Zn2SnO4 (P4122) with 12.5% Ti substitution for Sn (1.5×10²¹ cm⁻³), periodic dopants in charge state q = 0, undoped lattice parameters from r2SCAN, w/o SOC | LAK on r²SCAN geometries (remark: not checked against measurements) | centroid of the lowest Ti d-derived conduction-band level above the VBM: 3.67 eV | bottom of the first Ti d level in the conduction band relative to the valence band top: 3.48 eV | top of the lowest titanium d level in the conduction band relative to the valence band maximum: 3.94 eV | fractional occupation of the lowest Ti d level in the CB: 0.0 % | share on Ti of the lowest Ti d level in the conduction band: 81 %